At the PBE+D3(BJ) level, a sheet of MoReS4 [Pmmn] (1 layer) shows an electron work function of 4.48 eV.
According to PBEsol, the (101) tetragonal Hf₂Ga surface [I4/mcm] (10.4 Å slab) has an electron work function of 3.78 eV.
According to MACE-MPA-0 (machine-learned potential), trigonal MnSiSb₂ [P3m1] (remark: doubtful: it relaxed to a cell whose proportions differ from the given one's by over 8%) has a C44 of 9.32 GPa, a Poisson's ratio (Voigt–Reuss–Hill average) of 0.415, a longitudinal acoustic velocity (polycrystalline average) of 3.079 km/s, a speed of sound (shear waves, polycrystal) of 1.171 km/s and a θD from elastic constants of 128.7 K.
According to PBEsol, orthorhombic Hf₄ZrN₅ [Immm] has a D(E) averaged from about 0.4 eV below to about 0.4 eV above EF of 0.291 states/eV per atom.